rVV10 predicts that Ru6GeSi2 (space group P-62m) has a volume of 14 Å³/atom.

HSE03 predicts that MnN (space group I4/mmm) has a volume of 9 Å³/atom.